At the r2SCAN level, O trapped at a vacancy of Ir in IrAl (space group Pm-3m, #221) (O next to 4 Al and 1 Ir) (remark: the real crystal is probably full of vacancies, unlike this ideal one) shows a vibrational energy ħω of O in the fixed host (lowest of three modes) of 40 meV, a vibrational energy ħω of O in the fixed host (middle of three modes) of 40 meV and a vibrational energy ħω of O in the fixed host (highest of three modes) of 62 meV.